Compound; Symmetry; Theory; Computed Eg^dir [eV]
alpha-AlLiO₂; R-3m; HSE06@PBE; 8.402